Sc6Te3SeS2 (C2/m), (010) surface, 17.4 Å film by v2-sregTM → work function φ 3.27 eV
Bi2 Mn1 Sr1 (C2), neutral bismuth vacancy defect (VBi) (8-fold site), cell size N_atoms = 32 by PBEsol → mean radial displacement of the defect's first coordination shell (positive outward) -0.020 angstrom, maximum change in position of a host atom 0.631 angstrom
Sc2C3N6 (R-3c), Ge substituting for C, 1 in 12 by HSE06 → lattice parameter a 6.022 angstrom, cell length c 29.19 angstrom, avg. dopant–NN distance (2 neighbors) 1.703 angstrom, volume change per atom 1.635 %
palmierite-type Ba3Nb2O8 (R-3m), bromine dopant on an oxygen site (BrO) (2-fold site), sublattice concentration 1/16 by PBEsol → net magnetic moment of the simulation cell (spin only) 1 μ_B, maximum local spin moment 0.355 μ_B
BaZn3Ga (I4mm) by r²SCAN+D3(BJ)-ATM+SOC → heat of formation -0.29 eV atom⁻¹
Mg1 Sr1 Zn1 (P-6m2), (11-20) facet, t_film = 4.8 Å by r²SCAN-L → calculated VBM–CBM gap 0.00 eV
ordered Hf0.75Zr0.25P (P3m1), neutral antisite hafnium on the zirconium sublattice (HfZr), cell size N_atoms = 32 by r2SCAN → mean radial displacement of the defect's first coordination shell (positive outward) -0.019 angstrom, maximum change in position of a host atom 0.021 angstrom
Ge2 Pd6 S1 (P-62m), (10-10) facet, t_film = 12.0 Å by r²SCAN+SOC → calculated VBM–CBM gap 0.00 eV